1. dissociation of adsorbed Ta(HBr)(NH₂)Br to adsorbed Ta(NH₂)Br and HBr on N-terminated ε-TaN(101̄1): optB88-vdW//rev-vdW-DF2 (remark: this method puts whole depositions too far uphill) energy of reaction with all species adsorbed separately -0.45 eV
2. RuAl (Pm-3m), interstitial O, most stable site, O next to 2 Al and 4 Ru: DFT-r2SCAN lowest of the three local vibrational mode energies of O (host atoms fixed) 50 meV, second-lowest of the three local vibrational mode energies of O (host atoms fixed) 50 meV, vibrational quantum hν of O in a rigid host (stiffest of three modes) 77 meV
3. Ti(NH) on the mixed nitrogen/titanium-terminated TiN (100) surface: rev-vdW-DF2 (remark: this method missed its lab check) formation energy referenced to solid Ti and gas-phase NH₃ and H₂ 0.69 eV
4. Lu4Ru7Ge6 (Im-3m), r2SCAN structure: DFT-PBEsol average Fermi velocity 2.39 ×10⁵ m/s